Calculated properties

Within PBE, rock-salt AgCl (Fm-3m) is found to have a lattice constant a of 5.606 Å, a density of 5.404 g/cm³, a mean distance to the nearest neighbour of 2.803 Å and a shortest distance between two atoms of 2.803 Å. Experiment gives it a = 5.545 Å (rock salt, 293 K) and a density of 5.56 g/cm³ (cerargyrite, given as specific gravity).

Within PBE, intermetallic PtCuAl3 (P-3m1, No. 164) is found to have a lattice constant a of 4.240 Å and a lattice constant c of 10.13 Å.

Within PBEsol, Ga3AlN2P2 (P3m1) is found to have a lattice constant a of 3.493 Å and a lattice constant c of 11.49 Å.

Within PBEsol, manganese platinum arsenide (MnPtAs) (F-43m, No. 216) is found to have a lattice constant a of 5.924 Å, a density of 10.38 g/cm³, a mean distance to the nearest neighbour of 2.565 Å and a shortest distance between two atoms of 2.565 Å.

Within PBE, a silicon substitutional on germanium (next to 4 Ge) in tin germanide (Sn3Ge5) (R3, No. 146) (1 in 20) is found to have a lattice constant a of 10.35 Å, a lattice constant c of 6.532 Å, a mean distance from the doped site to its 4 nearest neighbours of 2.489 Å and a change in volume per atom of -0.562 %.

In substituting for Zn (site 2 of 2) in MgCdZn2S4 (R3m) (1 in 8) was studied in PBE, where its lattice constant a equals 4.012 Å, its lattice constant c equals 39.39 Å, its mean distance from the doped site to its 4 nearest neighbours equals 2.599 Å and its change in volume per atom equals 2.798 %.

Within r2SCAN, a silicon substitutional on aluminum in strontium aluminum arsenide (Sr3AlAs3) (Cmce, No. 64) (1 in 4) is found to have a lattice constant a of 19.23 Å, a lattice constant b of 6.576 Å, a lattice constant c of 12.72 Å, a mean distance from the doped site to its 4 nearest neighbours of 2.443 Å and a change in volume per atom of -0.454 %.

Ni2GeSi (Pmn2_1, No. 31) was studied in PBEsol, where its lattice constant a equals 3.393 Å, its lattice constant b equals 5.234 Å, its lattice constant c equals 5.614 Å, its density equals 7.265 g/cm³, its mean distance to the nearest neighbour equals 2.295 Å and its shortest distance between two atoms equals 2.256 Å.

An arsenic substitutional on silicon (site 2 of 7) in tin silicide (Sn5Si7) (Cm, No. 8) (14.3% As) was studied in r2SCAN, where its lattice constant a equals 18.04 Å, its lattice constant b equals 4.217 Å, its lattice constant c equals 8.458 Å, its mean distance from the doped site to its 4 nearest neighbours equals 2.694 Å and its change in volume per atom equals 1.512 %.

Within rVV10, Se substituting for Cl in beta-MgCl2 (P-3m1) (under +1% of biaxial strain in the (0001) plane, 1 in 36) is found to have a lattice constant a of 3.693 Å, a lattice constant c of 5.743 Å, a mean distance from the doped site to its 3 nearest neighbours of 2.627 Å and a change in volume per atom of -0.058 %.

BiSb3SeTe5 (Cm, No. 8) was studied in PBE+D3(BJ), where its lattice constant a equals 7.380 Å, its lattice constant b equals 4.261 Å and its lattice constant c equals 19.89 Å.

A sulfur substitutional on selenium (site 1 of 3) in PbPSe3 (P2_1/c, No. 14) (1 in 24) was studied in PBEsol, where its lattice constant a equals 6.928 Å, its lattice constant b equals 7.629 Å, its lattice constant c equals 11.64 Å, its mean distance from the doped site to its nearest neighbour equals 2.027 Å and its change in volume per atom equals -0.268 %.